Calculated properties

| formula | system | theory | calculated direct gap Eg,dir [eV] |
|---|---|---|---|
| orthorhombic CsPbBr3 | -2.4% biaxial strain in the (001) plane | PBE | 3.000 |